crystal	symmetry	method	remark	formation energy [eV atom⁻¹]
Al7As6Sb	R3m	r2SCAN meta-GGA	-	-0.56
Zn2HgCd3Se6	P3m1	DFT (PBEsol)	-	-0.52
HgHBr	P1	SG4	doubtful: it includes the strain energy of another functional's geometry	-0.25
TiWMo2Si8	Pmmm	PET-OMat-S (machine-learned potential)	-	-0.43